gaseous Ge(O)Me⁻ (singlet, anion of: methyloxogermanium) was studied in ωB97X-D3(BJ), where its stockholder (Hirshfeld) charge on Ge equals -0.07 e, its stockholder (Hirshfeld) charge on O equals -0.62 e and its Hirshfeld charge on the CH₃ ligand equals -0.32 e.
Within rev-vdW-DF2//r2SCAN+rVV10, the reaction [C4H9S]* + MoO2Cl2 → Cl* + [C4H9S]MoO2Cl at a full inhibitor layer of butanethiol (bound by BuSH + OH* → C4H9S* + H2O; 4.1 per nm²), less one molecule per cell, on native oxide of molybdenum, modeled as amorphous MoO3 with 4.1 OH per nm² (1.46 nm² surface unit cell) (remark: not checked against measurements; in the adsorbed product the ligand only bridges to the surface; one patch of a glass that a learned potential made) is found to have a ΔE_rxn (separated reactants → adsorbed products) of 0.18 eV.
the reaction cyclo[C(CH2CH3)(O)CHCHCHCH]* + O* → cyclo[C(CH2CH3)(O)CHCCHCH]* + OH* on Rh(211) was studied in rev-vdW-DF2 (remark: not checked against measurements), where its reaction energy relative to isolated adsorbed species, without coadsorbate interactions equals 0.09 eV.
Ti(HBr)(NH2)Br2(ads) on TiN(100) with N/Ti termination was studied in rev-vdW-DF2, where its r(Ti–N) within the adsorbate equals 2.03 angstrom and its r(N–H) within the adsorbate equals 1.02 angstrom.
Within rev-vdW-DF2//r2SCAN+rVV10, the reaction O-[C5H13O2Si]* + HfI4 → O-HfI3* + [C5H13O2Si]I at a full inhibitor layer of trimethoxy(propyl)silane (bound by Si(nPr)(OMe)3 + H* → SiC5H13O2* + CH4O; 2.8 per nm²), less one molecule per cell, on amorphous SiO2 film surface with an areal OH density of 4.1/nm² (1.45 nm² surface unit cell) (remark: not checked against measurements; one patch of a glass that a learned potential made; the slab has a lower form) is found to have a ΔETS (vs. separated reactants) of 0.98 eV, an activation energy from the adsorbed state of 2.08 eV, a ΔE_rxn (separated reactants → adsorbed products) of -0.08 eV and a reaction energy between isolated reactants and isolated products of 0.46 eV.
PH3 adsorbate on a bare m-HfO2(-111) slab (molecular adsorption, coverage 0.76 nm⁻²) was studied in RPA+rSE@PBEsol//r2SCAN+rVV10 (remark: not checked against measurements), where its E_ads (negative for stable adsorption) equals -0.81 eV.
the gas-phase dissociative electron attachment e⁻ + AsMe2(NHMe) → AsMe2 + NHMe⁻ was studied in CCSD(T)//ωB97X-D3(BJ) (remark: not checked against measurements), where its 0 K thermochemical limit for the reaction equals 2.28 eV.
the homogeneous gas reaction in which HfF4 and AlCl3 swap ligands to yield HfClF3 and AlCl2F was studied in PBE0-D3(BJ)//ωB97X-D3(BJ) (remark: not checked against measurements), where its molar reaction enthalpy ΔrH at T = 298 K equals -0.7 kJ mol⁻¹.
The reaction In* + F* + SiBr4(g) → InBr* + SiFBr3(g) at a top In atom (originally bonded to 6 F) on InF3(01-12) (1.17 nm² cell) was studied in HSE06-D3(BJ)//r2SCAN+rVV10 (remark: not checked against measurements), where its ΔE of ligand uptake equals -1.07 eV.
O adatom on clean TiC(100) (adsorbate density 0.82 nm^-2) was studied in RPBE, where its shortest O(adsorbate)-Ti(surface) bond length equals 2.15 angstrom.
The initial uptake of bis(ethylcyclopentadienyl)ruthenium after the inhibitor benzotriazole (100 Pa; a layer with a one-molecule gap in each cell wherever it stays) on bare Cu(111) vs. methylated amorphous SiO2 standing in for SiOCH, σ(Si-CH3) = 2.8 nm⁻², σ(OH) = 1.4 nm⁻² (under 10 Pa of precursor) was studied in transition-state theory on optB88-vdW//r2SCAN+rVV10 (no better than guessing on published processes) (remark: r2SCAN+rVV10 missed its lab check on sticking probabilities; first steps on ideal surfaces, not a film's selectivity; one patch of a glass that a learned potential made; the limits are for a further step that takes 1 s or no time; the slab may have a lower form; this approach missed its lab check on selectivity; uptake on Cu(111) may be too high; uptake on SiOCH may be too high), where its lower bound on the orders of magnitude by which uptake is faster on Cu(111) than on SiOCH at 150 °C equals -11.1 and its maximum log10 ratio of uptake rates, Cu(111) over SiOCH, at 150 °C (upper bound) equals -7.4.
the P21/c monoclinic phase of HfO2 with La dopants at 12.5% of cation sites and charge-neutralizing O vacancies at 3.12% of sites (polar-phase (111) in-plane lattice, ε∥ = +2%, this phase in its lowest-energy epitaxial orientation, single quasirandom Hf28La4O62 supercell) was studied in r2SCAN+rVV10, where its mass density equals 9.774 g/cm^3 and its effective infrared-active mode frequency equals 311 cm^-1.
A vacancy–cadmium defect pair (V_N–Cd_Ga) in wurtzite GaN (total magnetization (μB): 1 for q = +1, 0 for q = 0) was studied in r2SCAN (remark: one charge is never the lowest (negative U); from an extrapolated curve; such barriers missed their lab check, and real ones can be far lower), where its activation barrier for capture of an electron at charge +1, Marcus model equals 1.16 eV and its activation barrier for capture of a hole at charge 0, Marcus model equals 0.13 eV.
The reaction Ta-O + HF → Ta-F + H-O of one molecule with one Ta-O bond in amorphous Ta2O5 (at one 2.01 Å bond picked for a low transition state, with the attacked Ta bonded to 5 O, and the leaving O to 3 Ta at angles of 100° and 141° to the bond) was studied in PBE0-D3(BJ) on r2SCAN+rVV10 geometries (remark: a learned potential made the glass), where its calculated Eg (Γ point, unreacted cell without the molecule) equals 5.52 eV and its calculated cell bandgap at the Γ point with the molecule adjacent, prior to reaction equals 5.55 eV.
Within r2SCAN+rVV10//rev-vdW-DF2, the surface reaction CH3CH2OH_ads → CH3CH2O_ads + H_ads on single-crystal Cu(111) (remark: not checked against measurements) is found to have a reaction energy relative to isolated adsorbed species, without coadsorbate interactions of -0.35 eV.
Within rev-vdW-DF2//r2SCAN+rVV10, the reaction Ga(C2H5)3(g) → Ga(C2H5)2* + C2H5* (dissociative adsorption) at the two atoms of one dimer (bare As and bare As) on clean GaAs(001)-c(4×4)β (the dimer is the middle one of its block, 1.28 nm² cell) (remark: not checked against measurements) is found to have a reactant adsorption energy (negative if bound) of -0.72 eV and a ΔE_rxn from the separated reactants to the product of -1.24 eV.